First-principles data

| Crystal | Space group | Case | Theory | Remark | Result |
|---|---|---|---|---|---|
| cubic Ru6TiScB | F-43m | - | HSE06 | doubtful: it includes the strain energy of another functional's geometry | enthalpy of mixing ΔH_mix from the Fm-3m end members Sc2Ru6B and Ti2Ru6B 13.50 meV atom⁻¹ |
| tetragonal SnZrMg(001) | P4/nmm | film 7.8 angstroms in thickness | MACE-MPA-0 (machine-learned potential) | - | surface energy per unit area 1.05 J/m2 |
| hexagonal Ni5Mo | P-62m | W_Mo, site fraction 1/6 | r2SCAN | - | substitution energy E_sub -0.10 eV |
| Ti2TaSiGe5 | C2 | - | r2SCAN | - | D(E) averaged from about 0.4 eV below to about 0.4 eV above E_F 0.318 states/eV per atom; polycrystalline shear modulus in the Voigt-Reuss-Hill approximation 116.0 GPa; polycrystalline Young's modulus (Hill) 274.0 GPa; enthalpy of mixing ΔH_mix from the C222 end members Ti2TaGe6 and Ti2TaSi6 8.293 meV atom⁻¹; VRH Poisson's ratio 0.181; longitudinal sound velocity v_l (polycrystalline) 6.126 km/s |
| delafossite silver indium oxide(10-10) | R-3m | film 4.7 angstroms in thickness | r2SCAN | - | surface energy per unit area 1.70 J/m2 |
| RuNi2Pt3 | Amm2 | - | HSE06 | - | D(E) averaged from about 0.4 eV below to about 0.4 eV above E_F 0.451 states/eV per atom; spin polarisation of the electronic states near the Fermi level -21.66 %; largest on-site spin moment 1.854 μB |
| Zr4N | - | thin (110)-oriented layer, thickness ≈ 11 Å, Sn substituted for the outermost Zr | PBEsol | - | mean NN distance 2.281 Å; thickness between the outermost atoms 9.981 Å; first-neighbor distance from a substitutional site to the film's host atoms 2.930 Å |
| wolframite-type zinc molybdenum oxide | - | Ti_Zn, site fraction 1/4 | r2SCAN+D3(BJ)-ATM | - | total spin moment per cell 2 μB; largest on-site spin moment 0.481 μB |
| monoclinic Pb3SSe2(010) | P21/m | film 8.5 angstroms in thickness | HSE06 | - | VBM depth below vacuum 5.00 eV |
| rhombohedral chromium aluminium carbide (Cr2AlC) | R-3m | (11-20) surface, film 4.2 angstroms in thickness | HSE06 | doubtful: it includes the strain energy of another functional's geometry | surface energy per unit area 1.65 J/m2 |
| tetragonal CoSc2Mg2(001) | I4/mmm | film 10.0 angstroms in thickness | HSE06 | - | theoretical bandgap energy 0.00 eV |
| orthorhombic Rh5La2B4 | Fmmm | Au_Rh (site 1 of 3), site fraction 1/15 | PBEsol | - | D(E) averaged from about 0.4 eV below to about 0.4 eV above E_F 0.404 states/eV per atom |
| monoclinic AlIn3P2Sb2 | Pm | Cd_In (site 3 of 3), site fraction 1/12 | LDA | doubtful: it includes the strain energy of another functional's geometry | substitution energy E_sub 0.40 eV |
| Ti4IrCu | - | (110) film, about 8 Å thick, with Ag for the outermost Cu | HSE06 | - | magnetic moment 0.39 μB per atom |
| orthorhombic TcUC2(001) | Pnma | film 16.4 angstroms in thickness | r2SCAN | - | WF 4.70 eV |
| tetragonal GaCu4Y5 | P4/mmm | - | LDA | - | D(E) averaged from about 0.4 eV below to about 0.4 eV above E_F 0.780 states/eV per atom |
| Y2SnC | R-3m | (11-20) surface, 5.4 Å film | LDA | - | WF 3.08 eV |
| monoclinic Al2Te2ClI | Cm | Hg_Al (next to 1 Cl), site fraction 1/12 | r2SCAN+D3(BJ)-ATM | - | total spin moment per cell 1 μB; largest on-site spin moment 0.404 μB |
| orthorhombic CoIr2Sc3(010) | Cmmm | film 20.1 angstroms in thickness | r2SCAN | - | WF 4.08 eV |
| rhombohedral CuSr2O2Br(11-20) | R-3m | film 8.0 angstroms in thickness | r2SCAN+SOC | doubtful: it includes the strain energy of another functional's geometry | surface energy per unit area 0.69 J/m2 |
| hexagonal Ga2CoTi6 | P-62m | Mn_Ti (14-fold site), 8.33% Mn doping | r2SCAN | - | lattice parameter a 7.278 Å; unit-cell edge length c 3.086 Å; average distance from the dopant site to its 2 nearest neighbors 2.470 Å; relative variation of the volume per atom -0.849 % |
| MnFe3PtNi3 | P4mm | - | HSE06 | - | D(E) averaged from about 0.2 eV below to about 0.2 eV above E_F 0.361 states/eV per atom; spin polarisation of the electronic states near the Fermi level -39.32 %; largest on-site spin moment 3.998 μB |
| YCoAl2 | - | (001) film, about 14 Å thick | BEEF-vdW | - | D(E) averaged from about 0.2 eV below to about 0.2 eV above E_F 0.649 states/eV per atom |
| trigonal NbTaMgBa3O9 | P3m1 | neutral V_O (next to 1 Mg and 1 Ta), 30 atoms per supercell | r2SCAN | - | theoretical widest band gap in the vicinity of the Fermi level 2.629 eV; theoretical energy separation between the highest filled and lowest empty states 0.158 eV |
| L12 Pd3Fe | - | Re_Pd, site fraction 1/24 | PET-OMat-S (machine-learned potential) | - | substitution energy E_sub 0.93 eV |
| MgTi4N5 | Immm | (001) surface, 7.5 Å film | PBEsol | - | surface energy per unit area 3.25 J/m2 |
| tetragonal MoWGe4(110) | P4/mmm | film 11.7 angstroms in thickness | vdW-DF3-opt1 | doubtful: it includes the strain energy of another functional's geometry | surface energy per unit area 1.98 J/m2 |
| La3Pd3Ge | Imm2 | - | SOGGA | - | theoretical bandgap energy 0.00 eV |
| monoclinic MoW3Ge2Si6 | C2/m | neutral W_Ge, supercell size: 36 atoms, reference: pure elements | r2SCAN | - | E_form 2.83 eV |
| tetragonal Fe3Mn | P4/mmm | - | PBEsol | - | magnetic moment 1.80 μB per atom |
| rhombohedral Ba4SSe3 | R-3m | neutral V_Ba (next to 3 S and 3 Se), 32 atoms per supercell | LDA | doubtful: the moment doesn't fit the electron count, so bands are partly filled on this k-mesh | total spin moment per cell 1.455 μB; largest on-site spin moment 0.215 μB |
| tetragonal Hf4N5 | I4/m | B_N (4-fold site), site fraction 1/20 | r2SCAN | - | lattice parameter a 7.223 Å; unit-cell edge length c 4.404 Å; average distance from the dopant site to its 4 nearest neighbors 2.276 Å; relative variation of the volume per atom 1.688 % |